First-principles data

Cd3BeS4 in #215, sulfur-on-cadmium antisite defect | HSE06 (remark: further charges may be stable) | triple donor level (3+/2+) above Ev: 0.03 eV | triple donor level (3+/2+) below Ec: 2.72 eV | double donor level (2+/+) above Ev: 0.41 eV | double donor level (2+/+) below Ec: 2.34 eV | donor level (+/0) above Ev: 0.78 eV | donor level (+/0) below Ec: 1.98 eV
B3 aluminum arsenide, vacant arsenic site | DD-RSH-CAM | double donor level (2+/+) above Ev: 0.43 eV | double donor level (2+/+) below Ec: 1.81 eV | donor level (+/0) above Ev: 1.59 eV | donor level (+/0) below Ec: 0.65 eV | acceptor level (0/-) above Ev: 1.67 eV | acceptor level (0/-) below Ec: 0.57 eV
BaSrO2 in #166, hydrogen at an interstitial site | HSE06 | transition level (+/-) above Ev: 3.21 eV | transition level (+/-) below Ec: 0.79 eV
CuAu-ordered CuInS2 in P-4m2, In on Cu's site | r2SCAN with HSE06 band edges (remark: further charges may be stable) | double donor level (2+/+) above Ev: 1.08 eV | double donor level (2+/+) below Ec: 0.05 eV | donor level (+/0) above Ev: 1.11 eV | donor level (+/0) below Ec: 0.01 eV
α-quartz SiO2 in P3221, F on O's site next to Sn on Si's site | HSE06 | donor level (+/0) above Ev: 3.80 eV | donor level (+/0) below Ec: 3.98 eV
diamond-cubic germanium, substitutional selenium | r2SCAN with HSE06 band edges (remark: further charges may be stable) | double donor level (2+/+) above Ev: 0.12 eV | double donor level (2+/+) below Ec: 0.64 eV | donor level (+/0) above Ev: 0.50 eV | donor level (+/0) below Ec: 0.27 eV; vs lab value: Ge (Fd-3m): defect level above the valence band 0.22 eV (single crystal, for Se, Se+ level, double donor, Hall effect), defect level below the conduction band 0.268 eV (for Se, double donor, neutral state D0 (0/+), substitutional), defect level below the conduction band 0.28 eV (for Se, 300 K, donor)
Al2MoO6 in #136, fluorine-on-oxygen substitution, Wyckoff position 4f (0.3, 0.3, 0) | HSE06 (remark: further charges may be stable) | donor level (+/0) above Ev: 1.88 eV | donor level (+/0) below Ec: 0.33 eV
BaGeF6 in R-3m, Ga on Ge's site | r2SCAN with HSE06 band edges (remark: further charges may be stable) | acceptor level (0/-) above Ev: 2.69 eV | acceptor level (0/-) below Ec: 5.87 eV
Ga3AlN4 in P-43m, C on N's site | HSE06 | donor level (+/0) above Ev: 0.31 eV | donor level (+/0) below Ec: 3.32 eV | acceptor level (0/-) above Ev: 1.13 eV | acceptor level (0/-) below Ec: 2.50 eV
HgZnS2 in #31, vacant mercury site | HSE06 (remark: further charges may be stable) | transition level (2+/0) above Ev: 0.64 eV | transition level (2+/0) below Ec: 0.85 eV | transition level (0/2-) above Ev: 0.73 eV | transition level (0/2-) below Ec: 0.77 eV
BaZn3Sn4O12 in Im-3, Cr on Sn's site | HSE06 | double donor level (2+/+) above Ev: 0.28 eV | double donor level (2+/+) below Ec: 2.67 eV | donor level (+/0) above Ev: 0.66 eV | donor level (+/0) below Ec: 2.29 eV | acceptor level (0/-) above Ev: 1.53 eV | acceptor level (0/-) below Ec: 1.43 eV
chalcopyrite AgInS2 in I-42d, In on S's site | r2SCAN with HSE06 band edges (remark: further charges may be stable) | triple donor level (3+/2+) above Ev: 0.24 eV | triple donor level (3+/2+) below Ec: 1.23 eV | double donor level (2+/+) above Ev: 0.31 eV | double donor level (2+/+) below Ec: 1.16 eV | donor level (+/0) above Ev: 1.12 eV | donor level (+/0) below Ec: 0.34 eV
4H-silicon carbide in #186, tantalum-on-silicon substitution, Wyckoff position 2a (0, 0, 0) | r2SCAN with HSE06 band edges (remark: further charges may be stable) | donor level (+/0) above Ev: 2.35 eV | donor level (+/0) below Ec: 0.80 eV
Sc2SeS2 in Immm, Mg on Sc's site | r2SCAN with HSE06 band edges (remark: further charges may be stable) | acceptor level (0/-) above Ev: 0.19 eV | acceptor level (0/-) below Ec: 1.93 eV
calcite-type indium borate, magnesium-on-indium substitution | DD-RSH-CAM (remark: further charges may be stable) | acceptor level (0/-) above Ev: 2.00 eV | acceptor level (0/-) below Ec: 4.40 eV
rutile germanium dioxide in #136, pair made of a vacant oxygen site and an antimony-on-germanium substitution | PBE0 (remark: at or just beyond a band edge in HSE06) | donor level (+/0) above Ev: 4.34 eV | donor level (+/0) below Ec: 0.13 eV
SrSnF6 in Fm-3m, Al on Sn's site | HSE06 (remark: further charges may be stable) | acceptor level (0/-) above Ev: 2.30 eV | acceptor level (0/-) below Ec: 5.79 eV
Sn5(BF4)F9 in #14, indium-on-tin substitution, Wyck. 4e, frac. coords [0.38, 0.16, 1.0] | HSE06 | transition level (+/-) above Ev: 2.05 eV | transition level (+/-) below Ec: 2.88 eV
DyBi2O4I in #123, vacant oxygen site | DD-RSH-CAM (remark: further charges may be stable; 4f levels left out) | transition level (2+/0) above Ev: 2.11 eV | transition level (2+/0) below Ec: 0.49 eV
Mg2(BO3)F in #62, sulfur-on-fluorine substitution | HSE06 (remark: further charges may be stable) | transition level (3+/+) above Ev: 1.09 eV | transition level (3+/+) below Ec: 5.45 eV | donor level (+/0) above Ev: 2.09 eV | donor level (+/0) below Ec: 4.45 eV | acceptor level (0/-) above Ev: 2.35 eV | acceptor level (0/-) below Ec: 4.19 eV
Zn2TeS in Cm, Li on Zn's site, site 2a at 0.74 0 0.2 | HSE06 | acceptor level (0/-) above Ev: 0.05 eV | acceptor level (0/-) below Ec: 2.06 eV
MgHg2CdTe4 in #121, lanthanum-on-mercury substitution | r2SCAN+rVV10 with HSE06 band edges | donor level (+/0) above Ev: 1.11 eV | donor level (+/0) below Ec: 0.01 eV
Sr4Hf3SnO12 in #2, vacant oxygen site, 2i position, fractional coordinates 0.43, 0.51, 0.75 | DD-RSH-CAM (remark: further charges may be stable) | double donor level (2+/+) above Ev: 3.89 eV | double donor level (2+/+) below Ec: 3.38 eV | donor level (+/0) above Ev: 3.94 eV | donor level (+/0) below Ec: 3.33 eV
yttrium oxyfluoride in #14, vacant yttrium site | HSE06 | triple acceptor level (2-/3-) above Ev: 2.09 eV | triple acceptor level (2-/3-) below Ec: 4.57 eV